At the transition-state theory on rev-vdW-DF2//r2SCAN+rVV10 level, the reaction Ru(tmm)(CO)3 → Ru(tmm)(CO)2* + CO* (Ru(tmm)(CO)3 = tricarbonyl(trimethylenemethane)ruthenium) at a full inhibitor layer of pyridine (bound by pyridine → C5H4N* + ½ H2; 4.7 per nm²), less one molecule per cell, on clean Cu(111) surface (1.48 nm² cell, gas at 10 Pa) (remark: not checked against measurements; an unconfirmed saddle; the inhibitors move aside, over an unknown barrier; with estimated vibrations) shows a Arrhenius activation energy of the reaction from the adsorbed state (250 °C) of 1.99 eV, a log10 of the rate constant of the reaction from the adsorbed state in s⁻¹ (250 °C) of -6.1, a log10 of the reverse rate constant in s⁻¹ (250 °C) of 10.4 and a log10 of the forward rate per site in s⁻¹, ignoring the reverse reaction (250 °C) of -15.9.
According to r2SCAN+rVV10//rev-vdW-DF2, the reaction WOF4(g) + 5 SiH3N(CH3)2(g) → WSi2(s) + 5 CH3NCH2(g) + 2 SiF2(g) + SiO(g) + 10 H2(g) (remark: this method missed its lab check, putting depositions too far uphill) has an electronic reaction energy of 8.95 eV, a reaction free energy with each gas at 1 bar (200 °C) of 0.33 eV, a reaction free energy with each gas at 1 bar (300 °C) of -1.19 eV and a reaction free energy with each gas at 1 bar (400 °C) of -2.73 eV.
At the r2SCAN+rVV10 level, the reaction H2(g) + Br* → H* + HBr(g) (exchange with a surface group; the two bonds swap partners) at a surface Si atom on Br-covered Si(111) (1.15 nm² cell) (remark: not checked against measurements) shows a reaction energy (from the separated reactants to the separated products) of 0.73 eV, a reaction energy (from the separated reactants to the adsorbed products, before desorption) of 0.50 eV and a desorption energy of the gaseous product of 0.23 eV.
According to r2SCAN+rVV10 on rescaled rev-vdW-DF2 geometries, substitutional Sb at the Co site 0.1 Å below the Co/Si-terminated CoSi(100) surface (Sb relaxes off the site) (remark: the same calculation in rev-vdW-DF2 missed its lab check on pure metals; the slab may have a lower magnetic state; metastable, as the impurity lies lower away from the site; reference state: metastable, as a structure with a displaced host atom lies over 1 eV lower) has a segregation energy (from the like site 4.3 Å deep, negative if this site is favored) of -5.68 eV.
At the PBE0-D3(BJ) level, gaseous Cr(hfac)3 (hfac: hexafluoroacetylacetonato) shows a Cr-O distance (centre to ligand) of 1.969 Å, an intrinsic atomic orbital charge on the central Cr of 1.52 e and a Bader charge on the central Cr of 1.97 e.
According to ωB97X-D3(BJ), the exchange reaction MoO2Cl2(g) + Al(C2H5)3(g) → MoO2(C2H5)Cl(g) + Al(C2H5)2Cl(g) has a Mo-C distance (new bond in the first product) of 2.09 Å, a Mo-C Mayer bond order (new bond in the first product) of 1.02, a Hirshfeld charge on the Mo in the first product of 0.88 e, a Al-Cl distance (new bond in the second product) of 2.11 Å, a Al-Cl Mayer bond order (new bond in the second product) of 1.14 and a Hirshfeld charge on the Al in the second product of 0.56 e.
At the transition-state theory on rev-vdW-DF2//r2SCAN+rVV10 level, the reaction [C4H9S]* + Hf(NMe2)4 → NMe2* + [C4H9S]Hf(NMe2)3 (Hf(NMe2)4 = tetrakis(dimethylamido)hafnium) at a full inhibitor layer of butanethiol (bound by BuSH + OH* → C4H9S* + H2O; 3.3 per nm²) on OH-terminated amorphous HfO2 (6.7 OH nm⁻²) (1.19 nm² cell, gas at 10 Pa) (remark: not checked against measurements; from a constrained structure, not a true saddle; one patch of a glass that a learned potential made; with estimated vibrations) shows a log10 of the net rate per site in s⁻¹, ignoring competing reactions (150 °C) of -14.1, a log10 of the net rate per site in s⁻¹, ignoring competing reactions (250 °C) of -12.9 and a log10 of the net rate per site in s⁻¹, ignoring competing reactions (350 °C) of -12.0.
At the optB88-vdW//r2SCAN+rVV10 level, a full inhibitor layer of butylamine (bound by BuNH2 + OH* → C4H10N* + H2O) on amorphous SiO2 with 4.1 OH per nm² (1.45 nm² cell, 3.4 molecules per nm²) (remark: r2SCAN+rVV10 missed its lab check on layers' densities and losses; one patch of a glass that a learned potential made; the full layer is unfavourable at 200 °C and 100 Pa; the slab has a lower form; this layer may not form) shows a mean reaction energy per molecule of 0.02 eV and a reaction energy of putting back the most weakly held molecule of 0.16 eV.